Simulation summary

[r2SCAN] Mg4Ir7As6 (space group Im-3m): shear modulus of elasticity = 71 GPa, modulus of elasticity in tension = 188 GPa
[r2SCAN] Ni3Ga2Si3 (space group R-3m): shear modulus of elasticity = 83 GPa, modulus of elasticity in tension = 213 GPa
[PBEsol] BaSrGeO4 (space group P212121): shear modulus of elasticity = 41 GPa, modulus of elasticity in tension = 105 GPa
[r2SCAN] Sc2Ru3Sn2 (space group I4/mmm): shear modulus of elasticity = 67 GPa, modulus of elasticity in tension = 174 GPa
[r2SCAN+U+rVV10] CuVMoO6 (space group P-1): shear modulus of elasticity = 43 GPa, modulus of elasticity in tension = 113 GPa
[r2SCAN+D4] As7P (space group R3m): shear modulus of elasticity = 25 GPa, modulus of elasticity in tension = 62 GPa
[r2SCAN] SnSb2O3(TeO3) (space group C2/m): shear modulus of elasticity = 13 GPa, modulus of elasticity in tension = 31 GPa
[r2SCAN+rVV10] Ag4WS5 (space group I-4): shear modulus of elasticity = 8 GPa, modulus of elasticity in tension = 23 GPa
[r2SCAN+rVV10] Sn3Sb4 (space group R-3m): shear modulus of elasticity = 27 GPa, modulus of elasticity in tension = 68 GPa
[r2SCAN] Zr11N12 (space group P-3m1): shear modulus of elasticity = 127 GPa, modulus of elasticity in tension = 325 GPa
[r2SCAN] K3Cu2Au11 (space group Immm): shear modulus of elasticity = 28 GPa, modulus of elasticity in tension = 76 GPa
[r2SCAN] TiRh3 (space group Pm-3m): shear modulus of elasticity = 140 GPa, modulus of elasticity in tension = 354 GPa
[r2SCAN] Zn20W6ON24Te (space group P3): shear modulus of elasticity = 63 GPa, modulus of elasticity in tension = 166 GPa
[r2SCAN] Ca5MgMn11BeP12 (space group P1): shear modulus of elasticity = 45 GPa, modulus of elasticity in tension = 110 GPa
[r2SCAN+rVV10] BaLa2ZnSe5 (space group I4/mcm): shear modulus of elasticity = 30 GPa, modulus of elasticity in tension = 76 GPa
[r2SCAN] LaYAl2O6 (space group P21/m): shear modulus of elasticity = 123 GPa, modulus of elasticity in tension = 306 GPa
[r2SCAN+rVV10] Bi3Ga5O12 (space group R3c): shear modulus of elasticity = 65 GPa, modulus of elasticity in tension = 171 GPa
[r2SCAN] Hf4Nb4TlSi8Sb4Te4 (space group Cmmm): shear modulus of elasticity = 42 GPa, modulus of elasticity in tension = 103 GPa
[r2SCAN+rVV10] Be5Sb2Te4 (space group C2221): shear modulus of elasticity = 37 GPa, modulus of elasticity in tension = 91 GPa
[r2SCAN] Cs6RhPd23Te12 (space group Cm): shear modulus of elasticity = 16 GPa, modulus of elasticity in tension = 42 GPa
[r2SCAN] AlBF6 (space group Fm-3m): shear modulus of elasticity = 79 GPa, modulus of elasticity in tension = 204 GPa
[r2SCAN] Th3Rh3Sb4 (space group I-43d): shear modulus of elasticity = 32 GPa, modulus of elasticity in tension = 87 GPa
[r2SCAN] Fe3Pd5Al (space group C2): shear modulus of elasticity = 52 GPa, modulus of elasticity in tension = 143 GPa
[r2SCAN] Ca2Sb (space group I4/mmm): shear modulus of elasticity = 29 GPa, modulus of elasticity in tension = 70 GPa
[r2SCAN+rVV10] HfGeS (space group P4/nmm): shear modulus of elasticity = 91 GPa, modulus of elasticity in tension = 224 GPa
[r2SCAN] CaFeB2 (space group Pnma): shear modulus of elasticity = 78 GPa, modulus of elasticity in tension = 185 GPa
[r2SCAN] Li29Zn2O(CN2)15(NH2) (space group P1): shear modulus of elasticity = 16 GPa, modulus of elasticity in tension = 42 GPa
[r2SCAN] Ti3WN4 (space group I-43m): shear modulus of elasticity = 176 GPa, modulus of elasticity in tension = 443 GPa
[r2SCAN+U] Al2VO4 (space group P4122): shear modulus of elasticity = 112 GPa, modulus of elasticity in tension = 287 GPa
[r2SCAN+rVV10] ZnV2O6 (space group Ccce): shear modulus of elasticity = 45 GPa, modulus of elasticity in tension = 109 GPa
[r2SCAN] Pd5Cu2Si (space group Pbam): shear modulus of elasticity = 53 GPa, modulus of elasticity in tension = 146 GPa
[r2SCAN+U] CaY6Mn5O18 (space group P1): shear modulus of elasticity = 69 GPa, modulus of elasticity in tension = 183 GPa